Calculated properties

Q: What does r²SCAN give for La2PtAg (space group P21/m)?
A: The energy width ΔE of the hyperbolic window is 0.00 eV and the mean interband ε″ (800–2500 nm) is 29.